Simulation summary

Pd3Cd3P2 in Pm by PET-OMAD-S (machine-learned potential) => atomic volume 17.3 Å^3/atom
NbSSe<sub>3</sub>W in P3m1, (0001) plane strained biaxially by -3%, remaining dimensions unchanged by PBE+D3(BJ) => theoretical energy gap 0.00 eV